Calculations on the (001) facet of CaO (calcium oxide) (d<sub>slab</sub> = 19.4 Å) with HSE06@PBE yield a calculated direct band gap of 4.333 eV. When bulk CaO (NaCl structure, Fm-3m) is measured, the smallest direct gap is 6.88 eV (2 K, at X).

Calculations on a two-dimensional (2D) nanosheet of Sb<sub>2</sub>OTe<sub>2</sub> (C2/m) (thickness of 2 layers) with r2SCAN+rVV10 yield a calculated direct band gap of 0.533 eV.